Computed values

At the r²SCAN level, Li2MgPd2 [R-3m] shows a shear modulus μ of 20 GPa and a Young's modulus of 56 GPa.
According to r²SCAN, the (41-50) surface of LuTa3Re3Os [R-3m] has a surface energy of 3.15 J/m2.
According to r²SCAN, CaC3H3Br2 [P-3] has a mean atomic volume of 16.6 A^3/atom.
At the r²SCAN level, Pb8Cr7SiO32 [P1] shows a mean atomic volume of 14.7 A^3/atom.
According to r²SCAN, YTh2 [P6/mmm] has a formation energy of 0.07 eV per atom.
At the r²SCAN level, TiRuBe2 [Fm-3m] shows a mean atomic volume of 11.3 A^3/atom.
According to r²SCAN, Pt5Zn2AlSi7 [R3m] has a formation energy of -0.55 eV per atom.
According to r²SCAN+rVV10, GeSi3 [I-42d] has a mean atomic volume of 20.6 A^3/atom.